Computed values

Task: estimate the HSE06 result for B on Al's site next to C on N's site in wurtzite AlN (P63mc) (charge +2, spin 1/2, about Cs symmetry, nucleus: N with 4 Al at 1.86 to 1.93 Å, 3.32 Å from the atom with the most spin, mean of 2 alike).
Answer: ¹⁴N isotropic hyperfine coupling constant 4.19 MHz, axial part b of the ¹⁴N hyperfine interaction (A∥ = a_iso + 2b) 1.37 MHz, N↑ − N↓ in the atom's Voronoi cell 0.024 electrons, l = 0 projected spin population in the atom's PAW sphere 0.002 electrons and integrated p spin density inside the atomic PAW sphere 0.017 electrons